Simulation summary

tetragonal PtCrSnO6 [P42nm] by r²SCAN (remark: may be too low, without LO-TO splitting) -> highest phonon frequency 768 cm-1
orthorhombic Cs2Mn3S4 [Ibam] by r2SCAN+rVV10 -> highest phonon frequency 340 cm-1, highest longitudinal phonon frequency at gamma 340 cm-1, mean phonon frequency 172 cm-1, Debye temperature of the mean phonon frequency 330 K, widest phonon gap 35 cm-1, zero point energy 32.0 meV/atom
monoclinic HfTiS6 [Pm] by r2SCAN+rVV10 -> highest phonon frequency 579 cm-1, highest longitudinal phonon frequency at gamma 575 cm-1, mean phonon frequency 242 cm-1, Debye temperature of the mean phonon frequency 464 K, widest phonon gap 131 cm-1, zero point energy 45.0 meV/atom
orthorhombic BaBi(SeO3)2Cl [Cmc21] by r²SCAN -> highest phonon frequency 826 cm-1, highest longitudinal phonon frequency at gamma 826 cm-1